crystal  case  method  remark  result
a-Al$_2$O$_3$ (7.2 OH/nm²)  N atom (bonded to 2 C and Si, and to Al of the surface) of intact adsorbed SiH3(NEt2), θ = 0.90 nm⁻²  r²SCAN ΔSCF on r²SCAN+rVV10 geometries  its lab check passed, but had no case like this; one small patch, and a learned potential made the glass; the surface is metastable, as it has a lower form  N 1s core ionization energy (relative to the vacuum level of the surface with no adsorbate, calibrated using one experimental peak) 404.80 eV
O(2×2)/Ru(0001) surface with hcp-site O at 1/4 ML coverage  N atom (bonded to N and C, and to Ru of the surface) of intact adsorbed benzotriazole, θ = 0.99 nm⁻²  RPBE ΔSCF on r²SCAN+rVV10 geometries  its lab check passed, but had no case like this  Fermi-referenced N 1s XPS binding energy calibrated to a single measured peak 399.05 eV
low-cristobalite SiO$_2$ (101) facet terminated by single silanols at 4.9/nm²  N atom (in C10H24N3W; bonded to 2 C and W) of the adsorbed product of the step O-H* + W(NtBu)2(NMe2)2 → O-W(NtBu)2(NMe2)* + HNMe2, θ = 0.61 nm⁻²  HSE06 ΔSCF on r²SCAN+rVV10 geometries  its lab check passed, but had no case like this; the product may have lower forms  N 1s core ionization energy (relative to the vacuum level of the surface with no adsorbate, calibrated using one experimental peak) 404.15 eV
Si(100)(2×1) with 0.5 ML NH$_2$ and 0.5 ML H paired on each dimer, with NH$_2$ confined to one side of the row  surface N atom (bonded to 2 H and Si, and to Mo of the adsorbate; 0.1 Å above the adsorbate-free surface's top heavy atom; one of 2 alike) beside reacted MoO2Cl2 (split into Cl2MoO (on N) and O (on Si)), θ = 0.85 nm⁻²  HSE06 ΔSCF on r²SCAN+rVV10 geometries  its lab check passed, but had no case like this; other products may be lower  N 1s core ionization energy (relative to the vacuum level of the surface with no adsorbate, calibrated using one experimental peak) 403.03 eV
amorphous Si3N4 with 4.3 F and 4.3 NH per nm²  surface N atom (bonded to 3 Si; 2.1 Å below the surface's top heavy atom; one of 11 alike)  HSE06 ΔSCF on r²SCAN+rVV10 geometries  its lab check passed, but had no case like this; one small patch, and a learned potential made the glass; the surface is metastable, as it has a lower form  N 1s binding energy (referenced to the vacuum level, calibrated to one measured line) 403.26 eV; XPS chemical shift of N 1s from the substrate component 0.35 eV
bare NiAl(110)  N atom (in C6H18N3Si; bonded to 2 C and Si, and to Al of the surface; one of 2 alike) of reacted SiH(NMe2)3 (split into C6H18N3Si (on Al and Ni) and H (on Ni)), coverage 1.08 per nm²  r²SCAN ΔSCF on r²SCAN+rVV10 geometries  its lab check passed, but had no case like this; other products may be lower; the hole is probably overscreened in this small cell  Fermi-referenced N 1s XPS binding energy calibrated to a single measured peak 399.30 eV
bare TiN(100) surface  surface N atom (bonded to 5 Ti, and to C of the adsorbate; 0.4 Å above the adsorbate-free surface's top heavy atom) beside intact adsorbed tBuCOOH, θ = 0.86 nm⁻²  PBEsol ΔSCF on r²SCAN+rVV10 geometries  its lab check passed, but had no case like this; at best metastable, as a reacted form is lower  Fermi-referenced N 1s XPS binding energy calibrated to a single measured peak 397.59 eV; XPS chemical shift of N 1s from the substrate component 0.16 eV
hydroxylated (-111) face of monoclinic-phase HfO$_2$ bearing 2.3 terminal and 2.3 bridging OH groups per square nanometer  N atom (bonded to 2 H and C, and to Hf of the surface) of intact adsorbed (3-aminopropyl)triethoxysilane, θ = 0.76 nm⁻²  HSE06 ΔSCF on r²SCAN+rVV10 geometries  its lab check passed, but had no case like this; partly dissociated, with a bond stretched by over 18%; a bond of the surface opens  N 1s core ionization energy (relative to the vacuum level of the surface with no adsorbate, calibrated using one experimental peak) 405.03 eV
bare RuAl(110) surface  N atom (bonded to 2 C and Si, and to Ru of the surface; one of 2 alike) of intact adsorbed SiH2(NMe2)2, θ = 1.00 nm⁻²  PBEsol ΔSCF on r²SCAN+rVV10 geometries  its lab check passed, but had no case like this; at best metastable, as a reacted form is lower  Fermi-referenced N 1s XPS binding energy calibrated to a single measured peak 398.46 eV
gaseous (tert-butylimido)tris(ethylmethylamido)tantalum (Ta(NtBu)(NEtMe)3)  N atom (bonded to 2 C and Ta; one of 3 alike), isolated molecular species  HSE06 ΔSCF on r²SCAN+rVV10 geometries  its lab check passed, but lacked some of these elements  N 1s binding energy (referenced to the vacuum level, calibrated to one measured line) 403.01 eV; ΔBE(N 1s) vs. gas-phase NH$_3$ (reference N bonded to 3 H) -2.51 eV
amorphous HfO2 between TiN(001) electrodes  N atom (bonded to 1 Al at 2.06 Å and 4 Ti at 2.08 to 2.16 Å; bonded to the added Al; in the electrode's outer plane) at Al on Ti's site (0.3 Å outside the electrode's outer plane) in a stack  PBEsol ΔSCF on r²SCAN geometries  atoms' shifts narrowly missed their lab check; one small model of the interface; the stack has a lower, rebuilt form  XPS binding energy of N 1s with respect to the Fermi level, calibrated to a single experimental line 396.70 eV; N 1s core-electron binding energy (CEBE) minus its mean inside the electrode without the defect -0.66 eV; initial-state term of the N 1s XPS chemical shift, measured from the mean peak position within the electrode of the model without the defect -0.62 eV; core-hole relaxation part of the N 1s chemical shift with respect to the average line inside the electrode in the pristine structure -0.04 eV
bare AlN(10-10) surface  N atom (in C6H18HfN3; bonded to 2 C and Hf, and to Al of the surface; one of 2 alike) of the adsorbed product of the step Hf(NMe2)4 → Hf(NMe2)3* + NMe2*, θ = 1.08 nm⁻²  HSE06 ΔSCF on r²SCAN+rVV10 geometries  its lab check passed, but had no case like this; the product may have lower forms  N 1s core ionization energy (relative to the vacuum level of the surface with no adsorbate, calibrated using one experimental peak) 403.68 eV; XPS chemical shift of N 1s from the substrate component 2.56 eV
monoclinic ZrO$_2$(010) sandwiched between TiN(001) electrodes  mean line of the regular N atoms inside the electrode in a stack  LAK ΔSCF on r²SCAN geometries  one small model of the interface; the stack has a lower, rebuilt form  XPS binding energy of N 1s with respect to the Fermi level, calibrated to a single experimental line 396.97 eV
bare CoSi2(111), ending in a Si-Co-Si trilayer  N atom (in C6H18N3Sn; bonded to 2 C and Sn, and to Si of the surface; one of 2 alike) of reacted Sn(NMe2)4 (split into C6H18N3Sn (on Co and Si) and C2H6N (on Si)), coverage 0.91 per nm²  PBEsol ΔSCF on r²SCAN+rVV10 geometries  its lab check passed, but had no case like this; other products may be lower  Fermi-referenced N 1s XPS binding energy calibrated to a single measured peak 399.03 eV
Cu(111) (clean surface)  N atom (bonded to H, N and C) of intact adsorbed benzotriazole, θ = 1.14 nm⁻²  PBEsol ΔSCF on r²SCAN+rVV10 geometries  its lab check passed, but had no case like this  Fermi-referenced N 1s XPS binding energy calibrated to a single measured peak 401.06 eV
gaseous benzotriazole  N atom (bonded to N and C), isolated molecule  HSE06 ΔSCF on r²SCAN+rVV10 geometries  -  N 1s binding energy (referenced to the vacuum level, calibrated to one measured line) 405.31 eV; ΔBE(N 1s) vs. gas-phase NH$_3$ (reference N bonded to 3 H) -0.21 eV
distorted form of the adsorbate-free c-TaN(100) surface  surface N atom (bonded to H and Ta; 1.7 Å above the adsorbate-free surface's top heavy atom) beside reacted H2O (split into OH (on Ta) and H (on N)), θ = 0.65 nm⁻²  RPBE ΔSCF on r²SCAN+rVV10 geometries  its lab check passed, but had no case like this; the thin slab distorts; the surface is metastable, as it has a lower form; the slab is probably too thin, so it may be 0.4 eV off; other products may be lower  Fermi-referenced N 1s XPS binding energy calibrated to a single measured peak 396.88 eV; XPS chemical shift of N 1s from the substrate component -1.57 eV
InGaZnO$_4$ (amorphous, bare surface)  N atom (bonded to 2 C and Hf) of intact adsorbed HfCp(NMe2)3, θ = 0.86 nm⁻²  HSE06 ΔSCF on r²SCAN+rVV10 geometries  its lab check passed, but had no case like this; one small patch, and a learned potential made the glass  N 1s core ionization energy (relative to the vacuum level of the surface with no adsorbate, calibrated using one experimental peak) 403.30 eV
gaseous imidazole  N atom (bonded to H and 2 C), isolated molecular species  r²SCAN ΔSCF on r²SCAN+rVV10 geometries  -  N 1s binding energy (referenced to the vacuum level, calibrated to one measured line) 406.74 eV; ΔBE(N 1s) vs. gas-phase NH$_3$ (reference N bonded to 3 H) 1.22 eV; N 1s initial-state shift vs. N bound to 3 H in NH$_3$(g) 2.34 eV; screening term in ΔE$_B$(N 1s) relative to N bound to 3 H in NH$_3$(g) -1.12 eV
gaseous tris(dimethylamido)aluminium dimer ([Al(NMe2)3]2)  N atom (bonded to 2 C and 2 Al; one of 2 alike), isolated molecule  r²SCAN ΔSCF on r²SCAN+rVV10 geometries  its lab check passed, but lacked some of these elements  N 1s binding energy (referenced to the vacuum level, calibrated to one measured line) 404.23 eV; ΔBE(N 1s) vs. gas-phase NH$_3$ (reference N bonded to 3 H) -1.29 eV; N 1s initial-state shift vs. N bound to 3 H in NH$_3$(g) 0.73 eV; screening term in ΔE$_B$(N 1s) relative to N bound to 3 H in NH$_3$(g) -2.02 eV
(111) surface of iridium with 25% of its fcc hollows occupied by oxygen in a 2×2 superstructure  N atom (in C6H19N3Si; bonded to H, 2 C and Si) of reacted SiH(NMe2)3 (rearranged), θ = 0.98 nm⁻²  r²SCAN ΔSCF on r²SCAN+rVV10 geometries  its lab check passed, but had no case like this; other products may be lower; the hole is probably overscreened in this small cell  Fermi-referenced N 1s XPS binding energy calibrated to a single measured peak 400.78 eV
Rh(111) (clean surface)  N atom (bonded to H, C and N, and to Rh of the surface) of intact adsorbed benzotriazole, θ = 1.01 nm⁻²  PBEsol ΔSCF on r²SCAN+rVV10 geometries  its lab check passed, but had no case like this  Fermi-referenced N 1s XPS binding energy calibrated to a single measured peak 400.38 eV
amorphous Al2O3 on amorphous InGaZnO4  added N atom (bonded to 1 Al at 1.78 Å, 1 Ga at 1.89 Å and 1 In at 2.12 Å; 0.1 Å into the amorphous InGaZnO4 from the interface) at an O vacancy with added N (charge -1; 0.1 Å into the amorphous InGaZnO4 from the interface) in a stack  r²SCAN ΔSCF on HSE06 geometries  atoms' shifts narrowly missed their lab check; one small model of the interface; includes a wider rearrangement of the stack  energy of the N 1s core level below the valence band maximum (VBM) of amorphous InGaZnO$_4$, calibrated to a single measured line 393.76 eV
gaseous (di-sec-butylamino)silane (SiH3(NsBu2))  N atom (bonded to 2 C and Si), isolated molecular species  PBEsol ΔSCF on r²SCAN+rVV10 geometries  -  N 1s binding energy (referenced to the vacuum level, calibrated to one measured line) 403.73 eV; ΔBE(N 1s) vs. gas-phase NH$_3$ (reference N bonded to 3 H) -1.78 eV